Simulation summary

| Compound | Space group | Theory | Remark | Bulk elastic modulus [GPa] |
|---|---|---|---|---|
| HfSiGe2O8 | Cmm2, no. 35 | PET-MAD-S 1.6 (machine-learned potential) | - | 246 |
| Cd2SnS2Te | P3m1, no. 156 | PBEsol | - | 65 |
| MnAg8 | I4/mmm, no. 139 | PBEsol | not the ground state | 118 |
| Ir4P4TeS3 | R3, no. 146 | PBEsol | - | 198 |
| Cd6Te5S | I222, no. 23 | PET-OMat-S (machine-learned potential) | - | 42 |
| In2ZrF6 | C2/m, no. 12 | PBEsol | - | 15 |
| Y2Se2Te | Immm, no. 71 | LDA | - | 46 |
| MgBe2ZnS4 | P-42m | PET-OMat-S (machine-learned potential) | - | 74 |
| Mn2Fe4Al5Sn | Imm2 | MACE-MPA-0 (machine-learned potential) | - | 101 |
| Ba2Ga4Te3Se5 | Pm | PET-OMat-S (machine-learned potential) | - | 23 |
| MoNi3 | P63/mmc, no. 194 | PBEsol | - | 255 |
| CsRbNa2BrCl3 | Cm, no. 8 | PET-MAD-S 1.6 (machine-learned potential) | - | 18 |
| Ba2AsCl | R-3m, no. 166 | PBEsol | - | 28 |
| TiCuIn | P63/mmc, no. 194 | PBEsol | - | 121 |
| Mg2YAs2 | P-3m1 | PBEsol | - | 69 |
| LaHAt2 | P63/mmc, no. 194 | PET-MAD-S 1.6+D3(BJ) (machine-learned potential) | - | 26 |